First-principles data

Co3NiSi8 [Pmmm], ε = +3% along [001], all other strain components zero by PW91 → mean density of states in a window of roughly ±0.4 eV centred on E_F 0.295 states/eV per atom
Li [Fm-3m] by PBE → mean density of states in a window of roughly ±0.4 eV centred on E_F 0.476 states/eV per atom
MnFe2Pt2Co7 [Pmm2], +4.5% shear deformation between [100] and [010] by PBE → mean density of states in a window of roughly ±0.4 eV centred on E_F 1.115 states/eV per atom, spin polarisation in the vicinity of the Fermi level -47.23 %, maximum local spin moment 3.291 μB, strain energy per atom 9.025 meV/atom, τ_shear 5.143 GPa
Al6N5As [Pm] by PBEsol → mean density of states in a window of roughly ±0.4 eV centred on E_F 0.067 states/eV per atom
FeTe [Cmme], -1.2% equibiaxial strain in (001) by rev-vdW-DF2 → mean density of states in a window of roughly ±0.4 eV centred on E_F 0.836 states/eV per atom, maximum local spin moment 1.755 μB, strain energy per atom 2.239 meV/atom, mean biaxial stress (tension positive) -1.309 GPa [observed: unstrained FeTe (P4/nmm): ordered moment 2 μB (for Fe, approximate, slightly off-stoichiometric)]
InAgO [Cmme] by r2SCAN (remark: doubtful: the average over energy may be far from the value at the Fermi level itself, and can even change the other way) → mean density of states in a window of roughly ±0.4 eV centred on E_F 0.120 states/eV per atom
NbO2 [Pbca], +1% equibiaxial strain in (001) by PBE → mean density of states in a window of roughly ±0.4 eV centred on E_F 0.577 states/eV per atom, strain energy per atom 2.922 meV/atom, mean biaxial stress (tension positive) 4.386 GPa
Nb2TiMoS8 [Cm] by AM05 → mean density of states in a window of roughly ±0.4 eV centred on E_F 0.369 states/eV per atom
Sn2SiGeTe8 [Pmmm] by LAK → mean density of states in a window of roughly ±0.4 eV centred on E_F 0.641 states/eV per atom
HfVO4 [Pmc21], ε = +1% along [001], all other strain components zero by r2SCAN → mean density of states in a window of roughly ±0.4 eV centred on E_F 0.140 states/eV per atom, spin polarisation in the vicinity of the Fermi level 98.28 %, maximum local spin moment 1.060 μB
Mn2FeCo9 [P4/mmm] by r2SCAN+rVV10 → mean density of states in a window of roughly ±0.4 eV centred on E_F 0.784 states/eV per atom, spin polarisation in the vicinity of the Fermi level -57.59 %, maximum local spin moment 3.383 μB
Zr4Se5S3 [Cm], on the lattice of Mo4Se5S3 by vdW-DF-cx → mean density of states in a window of roughly ±0.4 eV centred on E_F 0.482 states/eV per atom
Ru6Ir [P-3m1], +1.6% equibiaxial strain in (10-10) by PBE → mean density of states in a window of roughly ±0.4 eV centred on E_F 0.887 states/eV per atom
Nb8Al2C3N3 [P-3m1] by r2SCAN → mean density of states in a window of roughly ±0.4 eV centred on E_F 0.384 states/eV per atom
ordered Ge0.875Si0.125C [P3m1] by GFN1-xTB (tight binding) → mean density of states in a window of roughly ±0.4 eV centred on E_F 0.205 states/eV per atom
SnGe2Sb2S6 [R3m] by rev-vdW-DF2 (remark: doubtful: the average over energy may be far from the value at the Fermi level itself, and can even change the other way) → mean density of states in a window of roughly ±0.4 eV centred on E_F 0.193 states/eV per atom